AlGaYZn₂ [Pma2, no. 28], 2 + 2 superlattice | r²SCAN | mean atomic volume: 18.1 Å³ per atom